DFT results

tetragonal Ge1 V1 Zr1 in I4/mmm, (001) surface, 7.2 Å thick film / PBEsol+DMFT / largest lasting moment of a d shell in the paramagnet 0.205 μB / largest instantaneous moment of a d shell 1.832 μB / mass enhancement of the quasiparticles 1.122
MoSi2-type Ti2Pd / PBEsol+DMFT / largest lasting moment of a d shell in the paramagnet 0.109 μB / largest instantaneous moment of a d shell 1.665 μB / mass enhancement of the quasiparticles 1.176
rhombohedral C7 Hf6 Nb1 in R-3m / PBEsol+DMFT / largest lasting moment of a d shell in the paramagnet 0.000 μB / largest instantaneous moment of a d shell 1.648 μB
C3 Nb4 V2, (10-10)-cut slab, film thickness ca. 9 Å, Miller–Bravais indices {11-20} in the underlying hexagonal lattice / PBEsol+DMFT / largest lasting moment of a d shell in the paramagnet 0.423 μB / largest instantaneous moment of a d shell 1.888 μB / mass enhancement of the quasiparticles 1.220